SnSi2O6 (C2); HSE06@PBE; theoretical direct gap Eg,dir: 5.581 eV
Ge5SnN8 (Pm, No. 6), under biaxial strain of -0.5% in the (100) plane; HSE06 hybrid DFT; theoretical direct gap Eg,dir: 2.755 eV
SnGe3O8 (Pmmm, No. 47); HSE06 hybrid DFT; theoretical direct gap Eg,dir: 2.495 eV
Al3ScO6 (R3, No. 146); HSE06 hybrid DFT; theoretical direct gap Eg,dir: 7.214 eV